Calculated properties

At the rev-vdW-DF2//r²SCAN+rVV10 level, the reaction HfCp(NMe2)3 → Hf(C5H5)(NMe2)2* + NMe2* (HfCp(NMe2)3 = (cyclopentadienyl)tris(dimethylamido)hafnium) at a full inhibitor layer of trimethoxy(propyl)silane (bound by Si(nPr)(OMe)3 → SiC6H15O3* + ½ H2; 1.9 per nm²) on bare Ru(0001) (1.57 nm² cell) (remark: not checked against measurements; the inhibitors move aside, over an unknown barrier) shows a transition-state energy referenced to the reactants at infinite separation of 2.28 eV, an activation barrier relative to the adsorbed state of 2.93 eV and a ΔETS = ETS(with inhibitor) − ETS(without inhibitor), best site on each surface of 4.05 eV.
At the r²SCAN+rVV10 level, the reaction [C6H4N3]* + Ru(EtCp)2 → EtCp* + [C6H4N3]Ru(EtCp) (Ru(EtCp)2 = bis(ethylcyclopentadienyl)ruthenium) at a full inhibitor layer of benzotriazole (bound by benzotriazole + OH* → C6H4N3* + H2O; 2.1 per nm²) on a-SiO₂ (4.1 OH/nm²) (A = 1.45 nm² per cell) (remark: not checked against measurements; a higher saddle may lie on the way; from a constrained structure, not a true saddle; one patch of a glass that a learned potential made; the slab has a lower form) shows a transition-state energy referenced to the reactants at infinite separation of 3.40 eV and an activation barrier relative to the adsorbed state of 4.44 eV.
At the optB88-vdW//r²SCAN+rVV10 level, the reaction Ru(tmm)(CO)3 → Ru(tmm)(CO)2* + CO* (Ru(tmm)(CO)3 = tricarbonyl(trimethylenemethane)ruthenium) at a full inhibitor layer of diethyl sulfide (bound by Et2S → C4H9S* + ½ H2; 2.7 per nm²) on clean Cu(111) surface (A = 1.48 nm² per cell) (remark: not checked against measurements; the inhibitors move aside, over an unknown barrier; the top may be a constrained point on the way into the layer) shows a transition-state energy referenced to the reactants at infinite separation of 1.15 eV, an activation barrier relative to the adsorbed state of 1.65 eV and a ΔETS = ETS(with inhibitor) − ETS(without inhibitor), best site on each surface of 1.19 eV.
According to r²SCAN+rVV10, the reaction N-H* + MoCl5 → N-MoCl4* + HCl at a full inhibitor layer of acetic acid (bound by AcOH + NH2* → C2H3O2* + NH3; 4.3 per nm²), less one molecule per cell, on a-Si₃N₄ with 4.3 NH₂/nm² and 4.3 NH/nm² (A = 1.16 nm² per cell) (remark: not checked against measurements; a higher saddle may lie on the way; from a constrained structure, not a true saddle; its edge-sharing tetrahedra may be unusually reactive; one patch of a glass that a learned potential made; the slab has a lower form) has a transition-state energy referenced to the reactants at infinite separation of -0.94 eV, an activation barrier relative to the adsorbed state of 0.38 eV and a ΔETS = ETS(with inhibitor) − ETS(without inhibitor), best site on each surface of 0.06 eV.